With r²SCAN, we obtain for the orthorhombic Ta2NbP (0 1 0) surface [Cmcm] (9.6 Å film) a density of states within about 0.2 eV of the Fermi energy of 0.763 states/eV per atom.
Calculations on In5GaN2As4 [Cm] with PBEsol yield a cell volume per atom of 22.5 Å³ per atom.
With HSE06, we obtain for the monoclinic AgZnGaTe3 (0 1 0) surface [Cm] (8.7 Å film) an ionisation energy of 5.64 eV.
Calculations on Pb3Sn2S2Se3 [R3m] with PBEsol (remark: without LO-TO splitting) yield an ω_max(Γ) of 219 cm-1.
With PET-OMAD-S (machine-learned potential), we obtain for rhombohedral In5N2PAs2 [R3m] a C44 of 25.16 GPa, a Poisson's ratio (Hill) of 0.328, a Vickers hardness (empirical model) of 4.234 GPa, a longitudinal sound speed in the polycrystalline material of 4.321 km s⁻¹, a transverse wave speed c_T in a polycrystalline solid of 2.184 km s⁻¹ and a Debye temperature from elastic constants of 259.7 K.
With PET-OMAD-S (machine-learned potential), we obtain for orthorhombic V2Rh3 [Immm] a cell volume per atom of 13.3 Å³ per atom.
With BEEF-vdW, we obtain for trigonal HfTiInN [P-3m1] (remark: doubtful: it includes the strain energy of another functional's geometry) an enthalpy of formation of -0.97 eV/atom.
Calculations on trigonal LiLaAg2P2 [P-3m1] with PET-OMAD-S (machine-learned potential) yield a Voigt–Reuss–Hill shear modulus of 23.79 GPa, an aggregate Young's modulus Y (VRH) of 64.75 GPa, a C11 of 157.8 GPa, a C12 of 59.54 GPa, a C13 of 40.61 GPa and a C33 of 114.9 GPa.
Calculations on tellurium on the sulfur site (site 5 of 6) in trigonal Cd3HgZn2S6 [P3m1] (1 in 18) with WC (remark: doubtful: it includes the strain energy of another functional's geometry) yield a substitutional energy of 0.72 eV.
Calculations on the orthorhombic Pt2Cu (0 0 1) surface [Pnma] (12.2 Å film) with MEAM (force field) yield an E_surf of 1.72 J/m^2.
Calculations on the orthorhombic MgZn2Te3 (1 1 0) surface [C2221] (11.8 Å film) with HSE06 yield a conduction band minimum below the vacuum level of 3.33 eV.
With r2SCAN+SOC, we obtain for zinc on the gallium site in tetragonal HfZr2Ga2 [P4/mbm] (1 in 12) (remark: doubtful: it includes the strain energy of another functional's geometry) a substitutional energy of 1.10 eV.